DFT (r2SCAN) run on hexagonal YPt3Al2 in P63/mmc finished: elastic stiffness constant C11 = 274 GPa, elastic stiffness constant C12 = 129 GPa, elastic stiffness constant C13 = 98.8 GPa, elastic stiffness constant C33 = 201 GPa, elastic stiffness constant C44 = 73.4 GPa